Computed values

LDA predicts that VMo2B2 (space group P4/mbm) has an electronic DOS in a window of about ±0.2 eV centered on the Fermi energy of 0.524 states/eV per atom. r²SCAN+SOC predicts that Au3Ag2In (space group P-6m2) has an average volume per atom of 18.2 Å³/atom. r2SCAN gives Y2PtPd (space group Fm-3m) an electron-phonon coupling parameter of 0.348 and a mean free path of electrons at 300 K of 8.804 nm. r2SCAN predicts that MgCa2S3 (space group Immm) has a formation energy from the elements of -2.16 eV per atom. evGW@r²SCAN predicts that PtTeF2 (space group P2_1/m) has a calculated VBM–CBM gap of 2.13 eV. WC gives AgIBr6 (space group Fm-3m) an electronic DOS in a window of about ±0.2 eV centered on the Fermi energy of 0.408 states/eV per atom. PBEsol predicts that ZnCrF6 (space group R-3) (-2.4% uniaxial strain along [0001]) has an average volume per atom of 12.1 Å³/atom. r2SCAN gives HfGe2 (space group Fddd) (on the lattice of TiGe2) an electron-phonon coupling parameter of 0.326 and a mean free path of electrons at 300 K of 14.13 nm. PBEsol gives ZrIn3 (space group I4/mmm) an average volume per atom of 21.8 Å³/atom. BLYP predicts that BaMgAu (space group P-6m2) has a formation energy from the elements of -0.71 eV per atom. HLE17 gives Pb4SnTe5 (space group R-3m) a calculated VBM–CBM gap of 1.24 eV. In experiments on Pb0.8Sn0.2Te (alloy, Fm-3m), the band gap is 0.21 eV (300 K, p-type, near-surface region, from extrapolation of capacitance curve, electrolyte capacitance-voltage). r2SCAN gives hexagonal Y2O3 (space group P-3m1) a low-frequency dielectric constant of 18.8. In the lab, Y2O3 (Ia-3) shows a static permittivity of 15 (approximate value).